Calculated properties

HgIn4P4S (R3m) by DFT-PBEsol => electron band mass 0.04 m_e
TiIrPtNi (Pmmm) by DFT-HSE06 => lowest Γ-point phonon frequency excluding acoustic modes (imaginary reported as negative) 119.0 cm^-1
Ta5NbN6 (Imm2) by vdW-DF3-opt2 (remark: doubtful: it includes the strain energy of another functional's geometry) => formation energy per atom -1.40 eV/atom
NaAgHgSiSeTe3 (P1) by DFT-r2SCAN => formation energy per atom -0.36 eV/atom
ordered Sc0.5Al0.5N (R3m), +3% uniaxial strain along [0001] by DFT-HSE06 => calculated smallest valence-to-conduction band gap at the same k-point 4.466 eV
ZrNbW2N4 (Pmm2) by TM => calculated band gap 0.00 eV
GeSi5C2 (P3m1) by DFT (LDA) => D(E) averaged from about 0.2 eV below to about 0.2 eV above EF 0.228 states/eV per atom
PtRh (P4/mmm) by DFT (LDA) => D(E) averaged from about 0.2 eV below to about 0.2 eV above EF 1.691 states/eV per atom